With ωB97M-V//ωB97X-D3(BJ), we obtain for gaseous XeF (name: xenon monofluoride) (remark: not checked against measurements; spin-contaminated) a VIE of 11.80 eV. Calculations on gaseous SnEt4 (name: tetraethyltin) with r²SCAN-D4//ωB97X-D3(BJ) (remark: not checked against measurements) yield a VIE of 8.25 eV and an adiabatic IE of 7.65 eV. With ωB97M-V//ωB97X-D3(BJ), we obtain for gaseous NbH2 (name: niobium dihydride) (remark: not checked against measurements; not a one-electron transition, so may not be a spectrum's first strong band) a VIE of 7.53 eV. Calculations on gaseous AsCl2(SMe) (name: dichloro(methanethiolato)arsine) with B2GP-PLYP-D3(BJ)//ωB97X-D3(BJ) (remark: not checked against measurements) yield a VIE of 9.53 eV, an adiabatic IE of 9.12 eV, a VEA of 0.16 eV, an adiabatic electron affinity Eea of 1.62 eV and an anion vertical detachment energy of 3.05 eV. With ωB97M-V//ωB97X-D3(BJ), we obtain for gaseous CCl4 (name: carbon tetrachloride) a VIE of 11.47 eV. Calculations on gaseous SbOCl2 (name: dichlorooxoantimony) with ωB97M-V//ωB97X-D3(BJ) (remark: not checked against measurements) yield a VIE of 10.68 eV, an adiabatic ionization energy (rearranged cation) of 9.28 eV, a VEA of 3.54 eV, an adiabatic electron affinity Eea of 4.02 eV and an anion vertical detachment energy of 4.39 eV. Calculations on gaseous IrMeF3 (name: trifluoro(methyl)iridium) with PBE0-D3(BJ)//ωB97X-D3(BJ) (remark: not checked against measurements; a ground state's spin is unsure) yield a VIE of 10.84 eV, an adiabatic IE of 9.59 eV, a VEA of 3.10 eV and an adiabatic electron affinity Eea of 3.61 eV. With CCSD(T)//ωB97X-D3(BJ), we obtain for gaseous Ag(PMe3) (name: (trimethylphosphine)silver) (remark: not checked against measurements) a VIE of 5.25 eV, an adiabatic IE of 5.17 eV, a VEA of 0.19 eV, an adiabatic electron affinity EA_ad (anion fragments into a weakly bound complex) of 1.05 eV and an anion VDE (anion is a weakly bound complex of fragments) of 1.49 eV. With B2GP-PLYP-D3(BJ)//ωB97X-D3(BJ), we obtain for gaseous Ir(hfac)(CO) (name: carbonyl(hexafluoroacetylacetonato)iridium) (remark: not checked against measurements) a VIE of 8.67 eV, an adiabatic IE of 8.54 eV, an adiabatic electron affinity Eea of 2.63 eV and an anion vertical detachment energy of 3.30 eV. Calculations on gaseous MoI4 (name: molybdenum tetraiodide) with CCSD(T)//ωB97X-D3(BJ) (remark: not checked against measurements) yield a VIE of 7.70 eV, an adiabatic IE of 7.84 eV and an adiabatic electron affinity Eea of 3.01 eV. Calculations on gaseous LaCl3 (name: lanthanum trichloride) with B2GP-PLYP-D3(BJ)//ωB97X-D3(BJ) yield a VIE of 11.04 eV. With CCSD(T)//ωB97X-D3(BJ), we obtain for gaseous SeOF2 (name: difluorooxoselenium) (remark: not checked against measurements) a VIE of 12.39 eV, an adiabatic IE of 11.96 eV, a VEA of -0.05 eV and an anion vertical detachment energy of 3.58 eV. With ωB97M-V//ωB97X-D3(BJ), we obtain for gaseous Nb(OMe) (name: methoxoniobium) (remark: not checked against measurements) a VIE of 6.47 eV, an adiabatic IE of 6.07 eV, a VEA of 0.66 eV, an adiabatic electron affinity Eea of 0.70 eV and an anion vertical detachment energy of 0.72 eV. With CCSD(T)//ωB97X-D3(BJ), we obtain for gaseous SiCl(NCO) (name: chloro(isocyanato)silicon) (remark: not checked against measurements) a VIE of 9.88 eV, an adiabatic IE of 9.37 eV, a VEA of 0.93 eV, an adiabatic electron affinity Eea of 1.22 eV and an anion vertical detachment energy of 1.47 eV. With B2GP-PLYP-D3(BJ)//ωB97X-D3(BJ), we obtain for gaseous AlO2 (name: aluminium dioxide) (remark: not checked against measurements) a VIE of 10.48 eV, a VEA of 4.09 eV, an adiabatic electron affinity Eea of 4.23 eV and an anion vertical detachment energy of 4.40 eV. Calculations on gaseous TeOF4 (name: tetrafluorooxotellurium) with PBE0-D3(BJ)//ωB97X-D3(BJ) (remark: not checked against measurements) yield a VIE of 12.64 eV, an adiabatic IE of 11.78 eV, a VEA of 2.31 eV and an anion vertical detachment energy of 5.15 eV.